Calculated properties

Zn₈Ag₂Au₃Cu in Pm by WC => mean density of states in a window of roughly ±0.4 eV centred on E_F 0.247 states/eV per atom